Calculated properties

| Compound | Case | Functional | Remark | ¹⁷O C_Q [MHz] | EFG asymmetry parameter η |
|---|---|---|---|---|---|
| InGaZnO4 in the amorphous phase | O atom (neighbours Ga at 1.91 Å (which has 4 O), Ga at 1.96 Å (5 O), Ga at 1.97 Å (3 O), In at 2.47 Å (6 O); 3.25 Å from the defect) at an O vacancy (charge 0; the missing O was bonded to 1 Ga and 3 Zn; nearest metals Ga at 1.5 Å, Zn at 1.5 Å, Zn at 2.6 Å, Zn at 2.7 Å and Ga at 3.6 Å) | HSE06 on r²SCAN geometries | such values missed their lab check; a learned potential made the glass | -2.72 | 0.86 |